{"formula": "monoclinic Bi₂Ba₂O₂S₃", "sg": "C2/m", "case": "n-type conduction", "xc": "r2SCAN+SOC", "thermopower S with 1e+18 carriers/cm³ at room temperature [μV/K]": -593, "thermopower S with 1e+19 carriers/cm³ at room temperature [μV/K]": -396, "thermopower S with 1e+20 carriers/cm³ at room temperature [μV/K]": -205, "thermopower S with 1e+21 carriers/cm³ at room temperature [μV/K]": -32}
{"formula": "monoclinic HgCu₂GeSeS₃", "sg": "Cm", "case": "n-type conduction", "xc": "HSE06+SOC", "thermopower S with 1e+18 carriers/cm³ at room temperature [μV/K]": -237, "thermopower S with 1e+19 carriers/cm³ at room temperature [μV/K]": -85, "thermopower S with 1e+20 carriers/cm³ at room temperature [μV/K]": -27}